Task: estimate the HSE result for a near-interface oxygen vacancy at Al2O3/4H-SiC(0001) (Al2O3/4H-SiC interface #1 (Si-face, (0001)), 5.9 Å on the amorphous Al2O3 side, bonded to 3 Al) (remark: one site in one model; a metastable level; includes a wider rearrangement of the stack; not converged with the cell's size; a lower structure may be missing; this method missed its lab check).
Answer: transition level above valence band of 4H-SiC (+2/+1) 2.08 eV, transition level below conduction band of 4H-SiC (+2/+1) 1.05 eV, transition level above valence band of amorphous Al2O3 (+2/+1) 4.23 eV and transition level below conduction band of amorphous Al2O3 (+2/+1) 1.20 eV

Task: estimate the HSE06 on r2SCAN geometries result for InGaZnO4 (R3m) with Hf on 25% of the Ga sites (3.1×10²¹ cm⁻³) (crystal with Ga and Zn in separate layers, periodic array of neutral dopants, at the undoped r2SCAN lattice, no spin-orbit coupling) (remark: this method missed its lab check).
Answer: theoretical change in the band gap on doping (between the host-like band edges) -0.085 eV

Task: estimate the HSE06 ΔSCF on r2SCAN+rVV10 geometries result for a C atom (bonded to 3 H and C; C-C 1.53 Å; 0.6 Å above the adsorbate-free surface's top heavy atom) of intact adsorbed GaEt3 on bare amorphous InGaZnO4 (coverage 0.86 per nm²) (remark: its lab check passed, but had no case like this; one small patch, and a learned potential made the glass; partly dissociated, with a bond stretched by over 18%; at best metastable, as a reacted form is lower).
Answer: core-level C 1s binding energy (from the vacuum level of the adsorbate-free surface, calibrated to one measured line) 290.04 eV

Q: What does LAK on r2SCAN geometries give for an O atom (bonded to 2 Ga and 1 Zn; 2.50 Å from the defect) at an O vacancy holding one H (charge +1; as H on metal; the missing O was bonded to 3 Ga; nearest metals Ga at 1.8 Å, Ga at 2.0 Å, Ga at 2.3 Å, Zn at 3.2 Å and Ga at 3.3 Å) in amorphous ternary oxide containing gallium and zinc in a mole ratio of 2 to 1 (remark: such values missed their lab check; a learned potential made the glass)?
A: The quadrupole coupling C_Q of ¹⁷O is 5.16 MHz.

Task: estimate the ωB97M-V//ωB97X-D3(BJ) result for gaseous CHF3 (name: trifluoromethane) (remark: the ion is at best metastable).
Answer: C 2p share of the extra electron's orbital in the fragmented anion 61 %, F 2p share of the extra electron's orbital in the fragmented anion 30 %, share of the extra electron's orbital in the fragmented anion that lies outside the free atoms' occupied shells 5 % and root-mean-square radius of the extra electron's orbital in the fragmented anion 1.4 Å

Q: What does rev-vdW-DF2//r2SCAN+rVV10 give for the reaction O-Mo(NMe2)3* + H2O → O-Mo(NMe2)2(OH)* + HNMe2 (co-reactant's ligand exchange; following O-H* + Mo(NMe2)4 → O-Mo(NMe2)3* + HNMe2; the grafted Mo is bonded to one O of the surface) on α-cristobalite SiO2(101) with 4.9 single silanols per nm² (1.63 nm² cell) (remark: r2SCAN+rVV10 missed its lab check on barriers; a lower path may exist; a structure isn't fully relaxed)?
A: The reverse barrier (from the adsorbed products) is 0.36 eV and the overall barrier (largest rise from any state to a later one, desorption included) is 0.84 eV.

Task: estimate the r²SCAN result for Hf0.5Zr0.5O2 with the tetragonal P42/nmc structure (in-plane lattice fixed to the polar phase's (011) plane at -3% biaxial strain, most stable orientation of this phase, one Hf16Zr16O64 special quasirandom structure) (remark: not checked against measurements; the tetragonal cell is distorted, and is tetragonal only on average).
Answer: shortest edge of the pseudocubic cell 5.109 Å, middle edge of the pseudocubic cell 5.147 Å and longest edge of the pseudocubic cell 5.397 Å

Q: What does r2SCAN + defect scattering theory give for Cu3Al (space group Pmmn) (axes labelled so that a is shorter than b) (remark: not checked against measurements)?
A: The residual resistivity per at.% of excess Cu (dilute limit, with Cu on Al's site as the compensating defect) is 2.77 μΩ cm and the residual resistivity per at.% of excess Al (dilute limit, with Al on Cu's site as the compensating defect, at the 4e Cu site) is 2.52 μΩ cm.

Task: estimate the optB88-vdW//r2SCAN+rVV10 result for the reaction triazole → C2H2N3* + H* (by N-H scission; triazole = 1,2,4-triazole) on amorphous Al2O3 surface with an OH density of 7.2 nm⁻² (lateral cell area: 1.11 nm²) (remark: r2SCAN+rVV10 missed its lab check on barriers; includes a surface proton's move; one patch of a glass that a learned potential made; other bonds change too; the slab has a lower form).
Answer: activation barrier (from the adsorbed state) 0.85 eV

Task: estimate the DD-PBE0 result for oxygen interstitial (O_i) in amorphous In-Ga oxide with In:Ga = 2:1 (at a site where it rests at charge 0 as a peroxide ion, with O bonded to Ga at 1.98 Å, In at 2.30 Å, In at 2.32 Å, and O bonded to Ga at 2.13 Å, In at 2.13 Å, Fermi level at the conduction band minimum, against ½O2) (remark: a learned potential made the glass; not checked against measurements, and a related check on crystals missed; one site in one model).
Answer: formation energy (charge 0) 1.19 eV and formation energy (charge -2) -1.27 eV

Q: What does r²SCAN give for an O atom (bonded to 3 In and 1 Ga; to 2 In and 1 Ga without the defect; 3.63 Å from the defect) at interstitial H (charge +1; as a hydroxyl; nearest metals In at 2.5 Å, In at 2.7 Å, In at 2.7 Å, In at 2.9 Å and In at 3.0 Å) in amorphous ternary oxide containing indium and gallium in a mole ratio of 3 to 1 (remark: not checked against measurements; a learned potential made the glass; includes a lasting rearrangement of the glass; without the cell's charged background, about 0.2 eV higher per unit of positive charge; with the core hole its sign may differ)?
A: The initial-state O 1s binding-energy shift (relative to its element's mean in the defect-free film) is 0.55 eV and the initial-state O 1s binding-energy shift (relative to the same atom without the defect) is 0.90 eV.

Task: estimate the r²SCAN result for the Σ9 (221)[1-10] symmetric tilt grain boundary in fluorite NiSi2 (remark: not checked against measurements).
Answer: work of separation 1.67 J/m²

Task: estimate the r2SCAN+rVV10 result for a surface O atom (bonded to 4 Zn; 2.1 Å below the surface's top heavy atom; one of 6 alike) of hydroxyl-terminated wurtzite ZnO(0001) with bridging OH at a surface density of 5.6 nm⁻² (remark: the slab has an unscreened polarization field).
Answer: shortest bond length O-Zn 1.93 Å and longest bond length O-Zn 1.98 Å

Task: estimate the transition-state theory on r2SCAN+rVV10 (no better than guessing on published processes) result for the initial uptake of GeCl4 with no inhibitor on H-Ge(100) (2×1, singly terminated dimer atoms) relative to a-SiO2 at a surface OH coverage of 4.1 nm⁻² (precursor partial pressure 10 Pa) (remark: this method missed its lab check on sticking probabilities; first steps on ideal surfaces, not a film's selectivity; one patch of a glass that a learned potential made; the limits are for a further step that takes 1 s or no time; the reference surface relaxed to a lower form; the slab has a lower form; this approach missed its lab check on selectivity; uptake on H-terminated Ge is rough; uptake on SiO2 may be too high).
Answer: lower limit of log10 of the uptake rate on H-terminated Ge over that on SiO2 (400 °C) -4.2, lower limit of log10 of the uptake rate on H-terminated Ge over that on SiO2 (500 °C) -5.1, lower limit of log10 of the uptake rate on H-terminated Ge over that on SiO2 (600 °C) -5.8, upper limit of log10 of the uptake rate on H-terminated Ge over that on SiO2 (400 °C) -2.1, upper limit of log10 of the uptake rate on H-terminated Ge over that on SiO2 (500 °C) -1.7 and upper limit of log10 of the uptake rate on H-terminated Ge over that on SiO2 (600 °C) -1.4

Task: estimate the ωB97M-V//ωB97X-D3(BJ) result for the gas-phase ion-pair formation e⁻ + InMe2(NMe2) → InMe2⁺ + NMe2⁻ + e⁻ (remark: not checked against measurements).
Answer: thermochemical threshold energy at 0 K 8.04 eV

Q: What does r2SCAN+rVV10 give for iodoethane adsorbed on bare W(110) slab (lateral cell area: 1.13 nm²)?
A: The shortest distance from the molecule's I to the surface's W is 2.81 Å, the elongation of the molecule's most stretched C-I bond on adsorption is 4 % and the net Bader charge of the adsorbed molecule is -0.06 e.